Simulation summary

| compound | space group | method | ε$_{1}$ at 633 nm | imaginary relative permittivity (2nk) at 633 nm |
|---|---|---|---|---|
| silver tin diselenide (AgSnSe$_{2}$) | R-3m, No. 166 | r²SCAN | 11 | 20 |
| Ti$_{4}$VBi$_{2}$ | I4/mcm, No. 140 | r²SCAN | 6.4 | 26 |
| Y8Ge3Te4Se | R-3m | r2SCAN+rVV10 | 6.7 | 10 |
| BaNiCuP$_{2}$ | I-4m2, No. 119 | r²SCAN | 0.98 | 5.0 |
| WPtAu | P4/nmm | r²SCAN | -13 | 32 |
| Mg$_{4}$Pd$_{5}$Au$_{4}$ | I4/m, No. 87 | r²SCAN | -10 | 15 |
| MgCu$_{2}$Zn$_{9}$ | P6/mmm, No. 191 | r²SCAN | -17 | 25 |
| VMoGaC | P-6m2, No. 187 | r²SCAN | 11 | 15 |
| PtAuGa$_{2}$ | C2/m, No. 12 | r²SCAN | -9.0 | 14 |
| LaW$_{2}$B$_{6}$ | Immm, No. 71 | r²SCAN | -1.0 | 17 |
| KV$_{4}$O$_{10}$ | Cmcm, No. 63 | r2SCAN+U | 4.6 | 0.47 |
| TiNi5Ga2 | I4/mmm | r²SCAN | -2.8 | 32 |